Calculations on the gas-phase protolysis TiCl4 + CH3CH(CH3)OH → Ti(CH3CH(CH3)O)Cl3 + HCl with ωB97X-D3(BJ) yield an internuclear separation of the reacting Ti–Cl bond in the first reactant of 2.16 angstrom, a Mayer bond order in reactant 1 of the Ti–Cl bond involved in the reaction of 1.20, a first reactant's Hirshfeld charge on titanium of 0.42 e, a length of the reacting H–O bond in the second reactant of 0.96 angstrom and a MBO(H–O) for the reacting bond in the second reactant of 0.98.
With ωB97X-D3(BJ), we obtain for the product complex of the gas-phase ligand exchange TiCl4 + Zn(C2H5)2 → Ti(C2H5)Cl3 + Zn(C2H5)Cl (singlet) an interatomic distance R(Ti-Cl) for the bond cleaved during the reaction of 2.50 angstrom, a Mayer bond order of the Ti–Cl bond broken in the reaction of 0.58, an interatomic distance R(Zn-C) for the bond cleaved during the reaction of 4.79 angstrom, a Mayer bond order of the Zn–C bond broken in the reaction of 0.00, a Ti-C bond distance (bond that forms during the reaction) of 2.02 angstrom and a Mayer bond order (MBO) of the Ti–C bond created during the reaction of 1.12.
With PBE0-D3(BJ), we obtain for gaseous TiCl an interatomic distance between the central titanium atom and the chlorine atom of the ligand of 2.249 angstrom, an IAO atomic charge at the Ti centre of 0.55 e and a QTAIM atomic charge q(Ti) at the central atom of 0.72 e.
With ωB97X-D3(BJ), we obtain for the transition state of the gas-phase ligand exchange TiCl4 + SiH2Cl2 → TiHCl3 + SiHCl3 (singlet path) a Ti···Cl separation in the bond undergoing cleavage of 2.39 angstrom, a Ti-Cl Mayer bond order (breaking bond) of 0.64, a Si···H separation in the bond undergoing cleavage of 1.61 angstrom, a Si-H Mayer bond order (breaking bond) of 0.47, a bond-forming Ti···H distance of 1.78 angstrom and a Mayer bond order of the forming Ti-H bond of 0.46.
With ωB97X-D3(BJ), we obtain for gaseous TiCl(NH2)2⁻ (triplet, anion of: diamidochlorotitanium) (remark: a ground state's spin is unsure) a d(Ti–Cl) of 2.397 angstrom, a center-to-ligand Ti-N separation of 2.006 angstrom, a smallest angle subtended at titanium by its chlorine and nitrogen neighbours of 118 degrees, a widest angle at titanium between Ti–Cl and Ti–N bonds of 126 degrees and a ∠N–Ti–N of 116 degrees.
With PBE0-D3(BJ), we obtain for gaseous TiCl3(OH) an interatomic distance between the central titanium atom and the chlorine atom of the ligand of 2.180 angstrom, an interatomic distance between the central titanium atom and the oxygen atom of the ligand of 1.748 angstrom, an IAO atomic charge at the Ti centre of 1.29 e and a QTAIM atomic charge q(Ti) at the central atom of 2.16 e.
Calculations on gaseous TiCl2(OiPr)2 with PBE0-D3(BJ) yield an interatomic distance between the central titanium atom and the chlorine atom of the ligand of 2.219 angstrom, a shortest Ti-O distance, centre to ligand of 1.734 angstrom, an upper end of the range of central Ti to ligand O distances of 1.748 angstrom, an IAO atomic charge at the Ti centre of 1.34 e and a QTAIM atomic charge q(Ti) at the central atom of 2.21 e.
With ωB97X-D3(BJ), we obtain for gaseous TiClBr⁻ (quartet, anion of: bromochlorotitanium) (remark: a ground state's spin is unsure; the ion may have a lower form) a d(Ti–Cl) of 2.377 angstrom, a d(Ti–Br) of 2.536 angstrom and a bond angle ∠(Br–Ti–Cl) of 178 degrees.